First-principles data

DFT-r2SCAN gives a (0001)-oriented surface of hexagonal Zn3Li (space group P6_3/mmc) (6.4 Å film) a density of states within about 0.2 eV of the Fermi level of 0.364 states/eV per atom.
DFT-PBE gives a (010)-oriented surface of orthorhombic SnSi2CGe2 (space group Imm2) (7.7 Å film) a density of states within about 0.2 eV of the Fermi level of 0.403 states/eV per atom.
DFT-r2SCAN gives monoclinic Mo2TiS4 (space group C2/m) a density of states within about 0.2 eV of the Fermi level of 0.647 states/eV per atom.
DFT-r2SCAN gives a (0001)-oriented surface of rhombohedral Mo2WNb2 (space group R-3m) (9.2 Å film) a density of states within about 0.2 eV of the Fermi level of 0.855 states/eV per atom.
DFT-PBEsol gives a (100)-oriented surface of tetragonal CuNiCoRu (space group I-4m2) (7.1 Å film) a density of states within about 0.2 eV of the Fermi level of 1.616 states/eV per atom.
DFT-PBEsol predicts that the (11-20) surface of HfWN2 (space group P-6m2) (7.3 Å film) has a density of states within about 0.2 eV of the Fermi level of 0.552 states/eV per atom.
DFT-r2SCAN predicts that a (110)-oriented surface of orthorhombic NiPd2Co (space group Pmmm) (4.3 Å film) has a density of states within about 0.2 eV of the Fermi level of 1.059 states/eV per atom, a spin polarisation near the Fermi level of -62.65 % and a largest spin moment on one atom of 2.152 μB.
PW91 predicts that cubic Mo (space group Im-3m) has a density of states within about 0.2 eV of the Fermi level of 0.635 states/eV per atom and a mean Fermi velocity of 7.851 10⁵ m/s.
DFT-PBEsol predicts that a (010)-oriented surface of orthorhombic AuPtLa2 (space group Amm2) (7.9 Å film) has a density of states within about 0.2 eV of the Fermi level of 0.769 states/eV per atom.
DFT-r2SCAN predicts that LiMoC2 (space group R-3m) has a density of states within about 0.2 eV of the Fermi level of 0.333 states/eV per atom and a mean Fermi velocity of 4.603 10⁵ m/s.
DFT-PBEsol predicts that the (001) surface of WGe2 (space group I4/mmm) (12.4 Å film) has a density of states within about 0.2 eV of the Fermi level of 0.747 states/eV per atom.
DFT-r2SCAN predicts that a (010)-oriented surface of orthorhombic SnIn (space group Cmme) (6.9 Å film) (remark: doubtful) has a density of states within about 0.2 eV of the Fermi level of 0.365 states/eV per atom.